Computed values

| compound | space group | case | method | remark | result |
|---|---|---|---|---|---|
| AlNiCoFe | F-43m | neutral nickel-on-aluminum antisite, 32-site supercell | DFT (r2SCAN) | doubtful | net spin magnetisation per cell 42.65 μB |
| monazite-type SrSeO4 | - | scandium substitutional on strontium, 1 out of 4 | mTASK | - | net spin magnetisation per cell 1 μB; maximum spin magnetic moment on a single atom 0.357 μB |
| VPbAsO6 | P312 | neutral lithium in an interstitial position, 27-site supercell | r²SCAN+rVV10 | - | net spin magnetisation per cell 1 μB; maximum spin magnetic moment on a single atom 0.311 μB |
| Zn3Cd3S4Se2 | P1 | neutral vacancy on the cadmium sublattice (next to 2 S and 2 Se), 36-site supercell | r²SCAN+rVV10 | doubtful: the moment doesn't fit the electron count, so bands are partly filled on this k-mesh | net spin magnetisation per cell 1.869 μB; maximum spin magnetic moment on a single atom 0.365 μB |
| Cd4S3Te | Pm | thallium substitutional on cadmium (site 2 of 4), 1 out of 16 | DFT (r2SCAN) | - | net spin magnetisation per cell 0.926 μB; maximum spin magnetic moment on a single atom 0.187 μB |
| B2 MnNi | Pm-3m | tin substitutional on manganese, 1 out of 16 | DFT (LDA) | doubtful | net spin magnetisation per cell 66.15 μB |
| ZnGeO3 ilmenite | - | palladium substitutional on zinc, 1 out of 8 | r²SCAN+rVV10 | - | net spin magnetisation per cell 2 μB; maximum spin magnetic moment on a single atom 1.348 μB |
| scheelite ZrGeO4 | - | scandium substitutional on germanium, 1 out of 8 | hybrid DFT (HSE06) | - | net spin magnetisation per cell 1 μB |
| BaAlBO3F2 | P-62c | P substituting for O, 1 in 18 | DFT (r2SCAN) | - | net spin magnetisation per cell 1 μB; maximum spin magnetic moment on a single atom 0.279 μB |
| Ruddlesden–Popper Ti2Sr3O7 | I4/mmm | gold substitutional on titanium, 1 out of 8 | AK13 | doubtful | net spin magnetisation per cell 0.111 μB; maximum spin magnetic moment on a single atom 0.051 μB |
| MgHgO2 | R-3m | Bi substituting for Hg, 1 in 13 | optB88-vdW | doubtful: the moment doesn't fit the electron count, so bands are partly filled on this k-mesh | net spin magnetisation per cell 0.754 μB; maximum spin magnetic moment on a single atom 0.295 μB |
| Pd12FeTi3 | P-6m2 | neutral boron in an interstitial position, 48-site supercell | optPBE-vdW | doubtful | net spin magnetisation per cell 12.85 μB |
| MgGeP2O8 | C2/m | neutral hydrogen in an interstitial position, 48-site supercell | r²SCAN+D3(BJ) | doubtful: the moment doesn't fit the electron count, so bands are partly filled on this k-mesh | net spin magnetisation per cell 0.899 μB; maximum spin magnetic moment on a single atom 0.117 μB |
| CdHg2SeO6 | P-1 | Cl substituting for O (site 1 of 6), 1 in 24 | PBEsol+D3 | - | net spin magnetisation per cell 1 μB; maximum spin magnetic moment on a single atom 0.213 μB |
| CdSiP2 | I-42d | Mn substituting for Si, 1 in 10 | SCAN+rVV10 | - | net spin magnetisation per cell 3 μB; maximum spin magnetic moment on a single atom 3.445 μB |
| SrClBr | P4/nmm | neutral vacancy on the chlorine sublattice, 24-site supercell | DFT (r2SCAN) | - | net spin magnetisation per cell 1 μB; maximum spin magnetic moment on a single atom 0.034 μB |
| In2GeSiO7 | Cm | lead substitutional on indium, 1 out of 6 | DFT (r2SCAN) | - | net spin magnetisation per cell 1 μB; maximum spin magnetic moment on a single atom 0.196 μB |
| AlScO3 perovskite | Pnma | molybdenum substitutional on aluminum, 1 out of 8 | DFT (LDA) | - | net spin magnetisation per cell 3.001 μB; maximum spin magnetic moment on a single atom 2.149 μB |
| B6P2AsSb3 | P3m1 | neutral vacancy on the antimony sublattice (site 2 of 3), 48-site supercell | r²SCAN+rVV10 | doubtful: the moment doesn't fit the electron count, so bands are partly filled on this k-mesh | net spin magnetisation per cell 0.888 μB; maximum spin magnetic moment on a single atom 0.345 μB |
| Ba3Rh2BiO9 | P-3m1 | neutral O interstitial, 30-atom cell | r²SCAN+rVV10 | - | net spin magnetisation per cell 5.903 μB; maximum spin magnetic moment on a single atom 0.810 μB |
| β-KSiH3 | Pnma | neutral hydrogen interstitial, 40-site supercell | DFT-PBEsol | - | net spin magnetisation per cell 1 μB; maximum spin magnetic moment on a single atom 0.093 μB |
| CuKTe | P6_3/mmc | zinc substitutional on copper, 1 out of 8 | BEEF-vdW | doubtful: the moment doesn't fit the electron count, so bands are partly filled on this k-mesh | net spin magnetisation per cell 0.633 μB; maximum spin magnetic moment on a single atom 0.077 μB |
| ZrV2MgO6 | R3 | neutral vacancy on the oxygen sublattice (site 2 of 2), 40-site supercell | r²SCAN+rVV10 | - | net spin magnetisation per cell 16 μB; maximum spin magnetic moment on a single atom 1.717 μB |
| RhZnScO4 | Imma | lead substitutional on rhodium, 1 out of 4 | DFT (LDA) | doubtful | net spin magnetisation per cell 0.007 μB; maximum spin magnetic moment on a single atom 0.001 μB |